DFT results

Calculations on an In atom (bonded to 6 O at 2.07 to 2.33 Å) in InGaZnO$_{4}$ (amorphous) (sample 1, generated by quenching, no defect introduced) with LAK on r²SCAN geometries (remark: such values missed their lab check, which had only other elements; a learned potential made the glass) yield a ¹¹⁵In NMR quadrupolar coupling parameter C_Q of 280 MHz.